DFT-PBEsol run on NaPN2 in I-42d, on the lattice of CuPN2 finished: low-frequency dielectric constant = 7.4